Formula, Space group, Case, Method, Remark, Result
hexagonal rhenium, P63/mmc, "bound vacancy–carbon pair, equilibrated vacancies, P_CH4 = P_H2 = 1 bar, provided no compound phase forms", PBEsol on rescaled r²SCAN geometries, not checked against measurements, "log₁₀ ceq (dissolved C atoms per host atom, T = 100 °C) -48.2; log₁₀ ceq (dissolved C atoms per host atom, T = 400 °C) -24.0; log₁₀ ceq (dissolved C atoms per host atom, T = 800 °C) -12.6"
trigonal diniobium nitride, P-31m, "carbon interstitial defect (C_i), C on the N site with the host atom pushed off it, p(CH4) = p(H2) = 1 bar, assuming no compound formation", RPBE on rescaled r²SCAN geometries, "not checked against measurements; the lowest interstitial has a host atom off its site, which may take a high barrier to reach; in the undisturbed crystal it would dissolve less, bind to vacancies more strongly and perhaps move faster", "log₁₀ ceq (dissolved C atoms per host atom, T = 100 °C) -3.2"
trigonal divanadium nitride, P-31m, "carbon interstitial defect (C_i), p(CH4) = p(H2) = 1 bar, assuming no compound formation", PBEsol on rescaled r²SCAN geometries, "not checked against measurements; the lowest interstitial has a host atom off its site, which may take a high barrier to reach; in the undisturbed crystal it would dissolve less, bind to vacancies more strongly and perhaps move faster", "log₁₀ ceq (dissolved C atoms per host atom, T = 100 °C) -6.4"